First-principles data

Calculations on a Sn(Ga) center in TlSe-type In0.5Ga0.5Se (1 in every 8 substituted) with HSE06 (remark: doubtful: it includes the strain energy of another functional's geometry) yield a substitutional energy of 1.20 eV.